Compound & Space group & Functional & Total oscillator strength f_tot of the first bright exciton [per nm³] & Energy of the lowest singlet exciton relative to the lowest triplet [meV] & First bright exciton's oscillator strength in its most strongly absorbed polarisation [per nm³] & BSE binding energy of the lowest singlet exciton [eV] & Energy of the first bright exciton relative to the lowest singlet exciton [meV] & Energy of the first non-dark singlet exciton relative to the lowest singlet [meV] \\
\hline
Rb(AsF3)(BF4) & P-1, No. 2 & the Bethe-Salpeter equation (on r2SCAN's bands) & 1.55 & 1826.2 & 4.7 & 2.643 & 0.000 & 0.000 \\